Calculated properties

Within GGA-PBE, tetragonal Cs$_{2}$FBr [P4/mmm, no. 123] (remark: doubtful) is found to have a hole eff. mass (directional harmonic avg.) of 1.522 mₑ.

rhombohedral AlLaO3 [R-3c] (on the lattice of AlInO3) was studied in GGA-PBEsol, where its hole eff. mass (directional harmonic avg.) equals 0.869 mₑ.

wurtzite AlSb [P63mc] was studied in GLLB-SC, where its hole eff. mass (directional harmonic avg.) equals 0.262 mₑ. When AlSb (F-43m) is measured, the hole mass is 0.4 m_e.

Within GGA-PBEsol, monoclinic SnSiO$_{4}$ [P2$_{1}$, no. 4] (-1.5% biaxial strain in (010), no Poisson relaxation) (remark: doubtful) is found to have a hole eff. mass (directional harmonic avg.) of 4.553 mₑ.

rhombohedral Cu$_{3}$PS$_{3}$ [R3c, no. 161] was studied in GGA-PBEsol, where its hole eff. mass (directional harmonic avg.) equals 0.553 mₑ.

tetragonal RuIn$_{3}$ [P4$_{2}$/mnm, no. 136] (+3% uniaxial deformation along [001], cell otherwise fixed) was studied in GGA-PBEsol (remark: doubtful: the gap is so narrow that the bands may be inverted), where its hole eff. mass (directional harmonic avg.) equals 0.304 mₑ.

cubic GeSiO$_{4}$ [F-43m, no. 216] was studied in r²SCAN (remark: doubtful), where its hole eff. mass (directional harmonic avg.) equals 1.729 mₑ.

Within GGA-PBE, Ge5SiN8 [F-43m] is found to have a hole eff. mass (directional harmonic avg.) of 0.712 mₑ.

monoclinic AuNaTe$_{4}$ [P2/c, no. 13] was studied in GGA-PBE, where its hole eff. mass (directional harmonic avg.) equals 0.579 mₑ.

Within GGA-PBE, monoclinic LuGa$_{3}$O$_{6}$ [Cm, no. 8] (remark: doubtful) is found to have a hole eff. mass (directional harmonic avg.) of 1.028 mₑ.

Within GGA-PBE, orthorhombic Sc$_{6}$InAlN$_{8}$ [Pmmm, no. 47] is found to have a hole eff. mass (directional harmonic avg.) of 0.369 mₑ.

rhombohedral Sn$_{2}$BiTaO$_{6}$ [R-3, no. 148] (constrained to the Pb$_{2}$BiTaO$_{6}$ lattice) was studied in DFT-LDA, where its hole eff. mass (directional harmonic avg.) equals 0.517 mₑ.